First-principles data

- Ba$_{2}$La$_{2}$CoTe$_{2}$O$_{12}$ (R$\bar{3}$, rhombohedral): GW (G0W0@r2SCAN) calculated minimum direct band gap 3.56 eV, calculated electronic band gap E$_{g}$ with SOC included 3.55 eV, QP weight at the VBM 0.70, spectral weight of the quasiparticle peak at the CBM 0.81
- La2YPt2 (P4/mbm): r2SCAN meta-GGA imaginary part of the interband dielectric function at 3 eV 11, imaginary part of the interband dielectric function at 5 eV 8.0